Calculated properties

Sc2Re2BC2 in P1 was studied in OFR2 (remark: doubtful: it includes the strain energy of another functional's geometry), where its ΔH_f equals -0.4 eV atom⁻¹.
Within DFT-LDA, CoCuAl in I4mm is found to have a N(E) within ~0.2 eV of E_F of 0.508 states/eV per atom and an average v_F of 3.681 10⁵ m/s.
Within DFT (PBEsol), In3Al3P5Sb in P3m1 is found to have a ΔH_f of -0.3 eV atom⁻¹.
Experimentally, SnSe (Pnma) has a transverse speed of sound of 1250 m/s (ultrasonic pulse echo) and a Debye temperature of 141 K (from elastic constants, ultrasonic pulse echo). Within DFT-LDA, SnSe in P63/mmc is found to have a transverse sound velocity v_t of the polycrystalline aggregate of 1.868 km/s and a Debye temperature Θ_D from the average sound velocity of 208.6 K.